Computed values

At the r²SCAN level, a (100)-oriented CrB-type niobium monoboride surface (t<sub>film</sub> = 4.9 Å) shows a density of states within about 0.2 eV of the Fermi level of 0.641 states/eV per atom.